DFT results

1. PtCdSb3 (space group I4mm), sheet, 3 layers: r2SCAN meta-GGA density of states within about 0.2 eV of the Fermi level 0.467 states/eV per atom